Calculated properties

| compound | case | method | remark | result |
|---|---|---|---|---|
| adsorbed H2O2 on Ir(111) with preadsorbed CH2CHCH2 at 2.9 per nm² | in-plane cell area 1.03 nm² | r2SCAN+rVV10//rev-vdW-DF2 | the same calculation in rev-vdW-DF2 missed its lab check on clean surfaces | E_ads (negative if bound) -0.71 eV |
| SiH2I2 adsorbed on Ru/Si-terminated CsCl-type RuSi(110) precovered with 16.5 Ru per nm² | in-plane cell area 0.97 nm² | r2SCAN+rVV10//rev-vdW-DF2 | the same calculation in rev-vdW-DF2 missed its lab check on clean surfaces; may include the slab's own magnetism; the program warned about an electronic state; an adsorbed state may be short-lived; it may split as it lands | E_ads (negative if bound) -1.96 eV |
| NbCl5 adsorbed on the Si-terminated (10-12) face of NbSi2 after preadsorption of 3.3 N(CH3)2 species per nm² | in-plane cell area 1.53 nm² | optB88-vdW//rev-vdW-DF2 | the same calculation in rev-vdW-DF2 missed its lab check on clean surfaces; the layer rearranges into a higher form than its reference, and a lower one may exist; the search may have missed a lower arrangement of the layer | E_ads (negative if bound) -1.52 eV |
| CH3CH(CH3)OH on Cp-precovered Rh(111) (1.9 Cp/nm²) | in-plane cell area 1.57 nm² | optB88-vdW//rev-vdW-DF2 | the same calculation in rev-vdW-DF2 missed its lab check on clean surfaces | E_ads (negative if bound) -0.80 eV |
| SiH3(NMe2) adsorbed on bare monoclinic WO3(001) | coverage 0.92 per nm², intact | r2SCAN+rVV10 | not checked against measurements; at best metastable, as a reacted form is lower in r2SCAN+rVV10 | adsorption energy E_ads (negative = exothermic) -0.92 eV |
| Co(iPr-amd)2 adsorbed on Co/Si-terminated CoSi(100) precovered with 3.8 I per nm² | 1.56 nm² cell, iPr-amd: N,N'-diisopropylacetamidinate | optB88-vdW//rev-vdW-DF2 | the same calculation in rev-vdW-DF2 missed its lab check on clean surfaces; the search may have missed a lower arrangement of the layer | E_ads (negative if bound) -2.40 eV |
| CH4 adsorbed on Si-terminated MnP-type RhSi(011) (axes b < a < c) precovered with 8.8 CH3 per nm² | in-plane cell area 1.58 nm² | optB88-vdW//rev-vdW-DF2 | the same calculation in rev-vdW-DF2 missed its lab check on clean surfaces; the layer rearranges into a lower form than its reference; the search may have missed a lower arrangement of the layer | E_ads (negative if bound) -0.18 eV; change in E_ads with respect to the pristine surface (positive = less strongly bound) 0.01 eV |
| Co(CO)3(NO) on the Al/Co-terminated (110) surface of CoAl at an initial H coverage of 4.4 atoms nm⁻² | in-plane cell area 0.91 nm² | r2SCAN+rVV10//rev-vdW-DF2 | the same calculation in rev-vdW-DF2 missed its lab check on clean surfaces; the slab's lower magnetic state isn't used | E_ads (negative if bound) -3.42 eV |
| AsH3 on an initially clean (100) surface of Si0.5Ge0.5 with tilted (buckled) dimers in a p(2×2) arrangement | molecular adsorbate, areal density 0.82 nm⁻² | RPBE-D3//r2SCAN+rVV10 | the same calculation in r2SCAN+rVV10 missed its lab check; one random arrangement of the alloy; at best metastable, as a reacted form is lower in r2SCAN+rVV10 | adsorption energy E_ads (negative = exothermic) -0.73 eV |
| acetic acid adsorbed on fluorinated wurtzite ZnO(0001), with 5.6 bridging F per nm² | molecular adsorbate, areal density 0.92 nm⁻² | ωB97M-V//r2SCAN+rVV10 | not checked against measurements; the slab has an unscreened polarization field; at best metastable, as a reacted form is lower in r2SCAN+rVV10 | adsorption energy E_ads (negative = exothermic) -1.54 eV |
| Ru(CH3)Cp(CO)2 adsorbed on Ru(0001) precovered with 6.3 CH3 per nm² | in-plane cell area 1.59 nm² | RPBE//rev-vdW-DF2 | the same calculation in rev-vdW-DF2 missed its lab check on clean surfaces; the layer rearranges into a higher form than its reference, and a lower one may exist; the search may have missed a lower arrangement of the layer | E_ads (negative if bound) 1.75 eV |
| N2H4 on GaN(0001) with the top Ga atoms 75% OH- and 25% H2O-covered | molecular adsorbate, areal density 0.95 nm⁻² | ωB97M-V//r2SCAN+rVV10 | not checked against measurements; the slab has an unscreened polarization field; the surface is metastable, as it has a lower form; at best metastable, as a reacted form is lower in r2SCAN+rVV10 | adsorption energy E_ads (negative = exothermic) -0.68 eV |
| SiMe2Cl2 adsorbed on bare monoclinic ZrO2(-111) | molecular adsorbate, areal density 0.75 nm⁻² | r2SCAN+rVV10 | not checked against measurements; at best metastable, as a reacted form is lower in r2SCAN+rVV10 | adsorption energy E_ads (negative = exothermic) -0.87 eV |
| Co(iPr-amd)2 adsorbed on Si-terminated CoSi2(111) precovered with 6.1 H per nm² | 1.49 nm² cell, iPr-amd: N,N'-diisopropylacetamidinate | optB88-vdW//rev-vdW-DF2 | the same calculation in rev-vdW-DF2 missed its lab check on clean surfaces | E_ads (negative if bound) -2.29 eV; change in E_ads with respect to the pristine surface (positive = less strongly bound) 0.56 eV |
| AlH2(CH3) adsorbed on Al/Cu-terminated η2-CuAl(001) (axes b < c < a) | - | rev-vdW-DF2 | this method missed its lab check | E_ads (negative if bound) -2.22 eV; ΔEf (vs. Al(s), CH4(g), H2(g)) -0.64 eV |
| adsorbed MoI4 on tetragonal MoSi2(112) (Si termination, 8.1 Cl/nm² preadsorbed) | in-plane cell area 1.24 nm² | RPBE//rev-vdW-DF2 | the same calculation in rev-vdW-DF2 missed its lab check on clean surfaces; the surface itself rearranges; it may split as it lands; the layer has a lower arrangement that the search missed; may include a further rebuilding of the surface | E_ads (negative if bound) 0.28 eV |
| RuCp2 adsorbed on fluorinated α-Al2O3(1-102), with 8.2 terminal F and 8.2 bridging F per nm² | coverage 0.82 per nm², intact | HSE06-D3//r2SCAN+rVV10 | not checked against measurements; the clean slab may have lower forms; the surface is metastable, as it has a lower form; a bond of the surface opens | adsorption energy E_ads (negative = exothermic) -2.45 eV |
| adsorbed Al(CH3)2Cl on Al/Ru-terminated RuAl(110) | - | RPBE//rev-vdW-DF2 | the same calculation in rev-vdW-DF2 missed its lab check; some starts fell apart, so it may be short-lived | E_ads (negative if bound) -0.85 eV; formation energy referenced to solid Al and gas-phase CH4, HCl and H2 -0.60 eV |
| SiH3Cl/IrSi(011) (b < a < c setting, Si-terminated) with 7.6 Si/nm² preadsorbed | in-plane cell area 1.57 nm² | r2SCAN+rVV10//rev-vdW-DF2 | the same calculation in rev-vdW-DF2 missed its lab check on clean surfaces | E_ads (negative if bound) -0.41 eV |
| AlH3(N(CH3)3) adsorbed on Al/Sc-terminated Al3Sc(111) precovered with 5.2 I per nm² | in-plane cell area 1.16 nm² | r2SCAN+rVV10//rev-vdW-DF2 | the same calculation in rev-vdW-DF2 missed its lab check on clean surfaces; the layer rearranges into a higher form than its reference, and a lower one may exist | E_ads (negative if bound) -1.26 eV |
| SiH2Cl2 adsorbed on AlN(0001), with OH on three in four of the top Al atoms and H2O on the rest | coverage 1.00 per nm², intact | HSE06-D3//r2SCAN+rVV10 | not checked against measurements; the slab has an unscreened polarization field; the surface is metastable, as it has a lower form; at best metastable, as a reacted form is lower in r2SCAN+rVV10; a bond of the surface opens | adsorption energy E_ads (negative = exothermic) -0.80 eV |
| CH3 adsorbed on the Al/Ir-terminated (110) surface of IrAl precovered with Al at 3.9 nm⁻² | in-plane cell area 1.02 nm² | r2SCAN+rVV10//rev-vdW-DF2 | the same calculation in rev-vdW-DF2 missed its lab check on clean surfaces | E_ads (negative if bound) -2.97 eV; change in E_ads with respect to the pristine surface (positive = less strongly bound) -1.04 eV |
| AlH2F on the Al-terminated (110) surface of D0₂₃ ZrAl3 | - | rev-vdW-DF2 | this method missed its lab check | E_ads (negative if bound) -2.04 eV; ΔEf (vs. Al(s), HF(g), H2(g)) -2.48 eV |
| pyridine adsorbed on bare diamond(100), with symmetric dimers (2×1) | molecular adsorbate, areal density 0.99 nm⁻² | ωB97M-V//r2SCAN+rVV10 | the same calculation in r2SCAN+rVV10 missed its lab check | adsorption energy E_ads (negative = exothermic) -6.32 eV |